DFT results

tridymite-type aluminum phosphate in P63mc, (0001) plane strained biaxially by -1.2% / HSE06@PBE / calculated smallest direct gap 7.074 eV
Ge2Sc2Te5 in P-3m1 / DFT-PBEsol (remark: doubtful: it includes the strain energy of another functional's geometry) / ΔEf -0.65 eV per atom
Mg3CdS4 in P-43m, (111) plane strained biaxially by -3% / PBE0@PBE / calculated smallest direct gap 4.424 eV
LiSbS2 in P4/mmm / DFT-PBEsol / volume per atom 19.5 Å³/atom